DFT results

1. tetragonal strontium titanate (I4/mcm), Pd_Ti center, charge -1, spin 1/2, about C1 symmetry, nucleus: Ti with 6 O at 1.80 to 2.06 Å, 3.91 Å from the atom with the most spin: PBEsol on HSE06 geometries (remark: hardly checked against measurements for such a metal; some of the distortion may be the host's own) isotropic ⁴⁷Ti hyperfine coupling a -10.2 MHz, axial ⁴⁷Ti hyperfine coupling b (A∥ = a + 2b) -1.94 MHz
2. periclase (magnesium oxide), Ti_Mg center, charge 0, spin 1, about C2h symmetry, nucleus: Ti with 6 O at 2.14 to 2.19 Å, part of the defect and with the most spin: r²SCAN on HSE06 geometries (remark: transition-metal guests' couplings missed their lab check; much of the isotropic part may be the PAW potential's error; the orbital term is left out, and may be large; in a test radical the isotropic part was over 25% off the all-electron value) isotropic ⁴⁷Ti hyperfine coupling a 22.7 MHz
3. 4H-silicon carbide, (Ti_Si + Cl_C) complex, 4H polytype, charge 0, spin 1/2, on the quasi-cubic site of C and the quasi-cubic site of Si, about Cs symmetry, nucleus: Ti with 4 C at 1.96 to 2.39 Å, 1 Cl at 2.41 Å and 1 Si at 2.64 Å, part of the defect and with the most spin: r²SCAN on HSE06 geometries (remark: transition-metal guests' couplings missed their lab check; the ground state is unsure; much of the isotropic part may be the PAW potential's error; the orbital term is left out, and may be large; in a test radical the isotropic part was over 25% off the all-electron value) isotropic ⁴⁷Ti hyperfine coupling a 21.9 MHz
4. rutile titanium dioxide, (F_O + F_O) complex, charge 0, spin 1, about C2 symmetry, nucleus: Ti with 6 O at 1.91 to 2.00 Å, 3.56 Å from the atom with the most spin, mean of 2 alike: DD-PBE0 on HSE06 geometries (remark: hardly checked against measurements for such a metal; much of the isotropic part may be the PAW potential's error; the orbital term is left out, and may be large) isotropic ⁴⁷Ti hyperfine coupling a -1.12 MHz
5. HfZrO4 (Pc), Sr on Hf's site next to Ti on Hf's site, polar orthorhombic phase, Hf and Zr in alternate (001) planes, charge -1, spin 1/2, about C1 symmetry, nucleus: Ti with 6 O at 1.77 to 2.22 Å, part of the defect, 3.87 Å from the atom with the most spin: r²SCAN on HSE06 geometries (remark: transition-metal guests' couplings missed their lab check; this charge is never the stable one; in a test radical the isotropic part was over 25% off the all-electron value) isotropic ⁴⁷Ti hyperfine coupling a 0.03 MHz, axial ⁴⁷Ti hyperfine coupling b (A∥ = a + 2b) -0.05 MHz
6. wurtzite aluminum nitride (P6₃mc), (Zr_Al + Ti_Al) complex, charge 0, spin 1, about Cs symmetry, nucleus: Ti with 4 N at 1.99 to 2.10 Å, part of the defect and with the most spin: HSE06 (remark: transition-metal guests' couplings missed their lab check; the ground state is unsure; much of the isotropic part may be the PAW potential's error; the orbital term is left out, and may be large) isotropic ⁴⁷Ti hyperfine coupling a 17.1 MHz
7. β-gallium oxide (C2/m), (Oᵢ + Ti_Ga) complex, charge 0, spin 1/2, on the Ga site with 6 O at a mean 2.00 Å, about C1 symmetry, nucleus: Ti with 7 O at 1.92 to 2.22 Å, part of the defect, 1.93 Å from the atom with the most spin: HSE06 (remark: transition-metal guests' couplings missed their lab check; this charge is never the stable one) isotropic ⁴⁷Ti hyperfine coupling a 5.80 MHz, axial ⁴⁷Ti hyperfine coupling b (A∥ = a + 2b) -0.25 MHz
8. HfO₂ (hafnium oxide) (Pca2₁), (Ti_Hf + Si_Hf) complex, charge +1, spin 1/2, about C1 symmetry, nucleus: Ti with 6 O at 1.84 to 2.24 Å, part of the defect, 5.13 Å from the atom with the most spin: r²SCAN on HSE06 geometries (remark: transition-metal guests' couplings missed their lab check; a lower, rearranged state exists; the electron may be partly the host's own; in a test radical the isotropic part was over 25% off the all-electron value) isotropic ⁴⁷Ti hyperfine coupling a 0.03 MHz, axial ⁴⁷Ti hyperfine coupling b (A∥ = a + 2b) -0.04 MHz